Calculated properties

| Compound | Space group | Case | Theory | Remark | Energy of formation [eV/atom] | measured |
|---|---|---|---|---|---|---|
| YCu4In | F-43m | - | PET-OMat-S (machine-learned potential) | - | -0.28 | - |
| TaNbS4 | P-3m1 | 4 + 4 superlattice | rVV10 | - | -1.16 | - |
| Ga2AlInO4 | R-3m | 2 + 2 superlattice | SevenNet-l3i5 (machine-learned potential) | - | -1.62 | - |
| Ag2AlFeCl6I2 | P1 | 1 + 1 superlattice | r²SCAN | - | -1.04 | - |
| Zn2VSe4 | I-4 | - | r²SCAN | - | -0.69 | - |
| hexagonal chromium heminitride | - | - | HSE | - | 0.41 | formation enthalpy -31 kcal/mol |
| CdTiAlGa | Pmm2 | 2 + 2 superlattice | GGA-PBEsol | - | -0.27 | - |
| MnCu4ZnGa2 | P4/mmm | - | r²SCAN | doubtful: it includes the strain energy of another functional's geometry | -0.10 | - |
| MnFeCo6Ga4 | Cmmm | 1 + 1 superlattice | r²SCAN | doubtful: it includes the strain energy of another functional's geometry | -0.22 | - |
| Ta2Ti2WRu3 | P4/mmm | 4 + 4 superlattice | PET-MAD-S 1.6 (machine-learned potential) | - | -0.48 | - |
| Na2SrSeS | P-3m1 | 4 + 4 superlattice | GGA-PBEsol | - | -1.46 | - |
| Ni2Cu | P-3m1 | - | WC | doubtful: it includes the strain energy of another functional's geometry | 0.03 | - |
| Sr2CeZrN4 | P2/m | 1 + 1 superlattice | GGA-PBEsol | - | -1.34 | - |
| FeMoCoPt | P4/nmm | 1 + 1 superlattice | PET-OMat-S (machine-learned potential) | - | -0.11 | - |
| NiPtZn6 | P4/mmm | 1 + 1 superlattice | r²SCAN | - | -0.30 | - |
| Pd2AgZn | P4/mmm | - | MACE-MPA-0 (machine-learned potential) | - | -0.35 | - |